Computed values

(0001)-oriented β-Si3N4 with 6.0 NH2 and 6.0 NH surface species per nm², band of the bend of CH bonded to two C and Ru (the 5th highest in wavenumber of 7 such; one mode per cell) at the reacting site after the step Ru(chd)(CO)3 → Ru(chd)(CO)2* + CO (chd = 1,3-cyclohexadiene), 1.5 nm² cell by rev-vdW-DF2 (remark: such values missed their lab check in r2SCAN+rVV10; the product may have lower forms) -> harmonic vibrational wavenumber ν̃ 975 cm^-1
zinc-blende aluminum arsenide, C_As–H_i, charge -2, C2v symmetry, local vibrational mode: the 3rd highest of 14, a bend or wag of H across its bonds to Al and Al by RPBE at r²SCAN's lattice -> harmonic wavenumber for a supercell of 64 lattice sites with single-k-point sampling 777 cm^-1
uncovered (0001) face of ruthenium, band of the antisymmetric deformation of CH3 bonded to three Ru (2 modes per cell) at the reacting site after the step OMe* → O* + CH3* (earlier: OMe is adsorbed alone), 1.0 nm² cell by PBEsol (remark: such values missed their lab check in r2SCAN+rVV10; the product may have lower forms) -> ω_harm (intensity-weighted mean) 1227 cm^-1
α-cristobalite SiO2(101) slab bearing 4.9 single silanols (≡Si-OH) per square nanometer of surface, band of the Si-O stretch of O bonded to Ru and Si (one mode per cell) at the reacting site before the step O-Ru(C5H5)* + H2O + H2O → O-Ru(OH)* + CpH + H2O (earlier: RuCp2 binds at O-H and loses Cp as CpH), 1.6 nm² cell by r²SCAN+rVV10 (remark: such values missed their lab check in r2SCAN+rVV10) -> harmonic vibrational wavenumber ν̃ 1016 cm^-1, ω_harm (D in place of H) 1014 cm^-1
w-aluminum nitride, Ge_Al–H_i, charge 0, Cs symmetry, local vibrational mode: the highest of 3, mainly a stretch of Ge-H by PBEsol at r²SCAN's lattice -> ω_harm 1665 cm^-1
4H-silicon carbide, S_Si center, 4H polytype, charge 0, Cs symmetry, further mode above the host's phonon bands: the 2nd highest of 2, largest on a C with 3 Si as neighbours by r2SCAN -> ω_harm 1009 cm^-1
alpha-gallium(III) nitride, Be_Ga–F_N, charge +1, Cs symmetry, local vibrational mode: the 2nd highest of 5 by HSE06 at r²SCAN's lattice (remark: may lie within the host's longitudinal optical band) -> ω_harm 786 cm^-1
bare monoclinic WO3(001), band of the symmetric Mo-O stretch of O bonded to Mo and W (one mode per cell) at the reacting site after the step MoO2Cl2 → MoO2Cl* + Cl*, 1.1 nm² cell by PBEsol (remark: such values missed their lab check in r2SCAN+rVV10; the product may have lower forms) -> harmonic vibrational wavenumber ν̃ 923 cm^-1